{"formula": "bare Mo(110) vs. methylated a-SiO2 as a SiOCH model (2.8 nm⁻² Si-CH3, 1.4 nm⁻² OH)", "case": "initial uptake of MoCl5 after the inhibitor butanal (100 Pa; a layer with a one-molecule gap in each cell wherever it stays), precursor at 10 Pa", "xc": "transition-state theory on r²SCAN+rVV10 (no better than guessing on published processes)", "remark": "this method missed its lab check on sticking probabilities; first steps on ideal surfaces, not a film's selectivity; one patch of a glass that a learned potential made; the limits are for a further step that takes 1 s or no time; the slab may have a lower form; this approach missed its lab check on selectivity; uptake on Mo(110) is rough", "minimum log10 ratio of the uptake rate on Mo(110) to that on SiOCH at 550 °C": 2.4, "upper limit of the common logarithm of the uptake rate on Mo(110) divided by that on SiOCH, 550 °C": 3.9}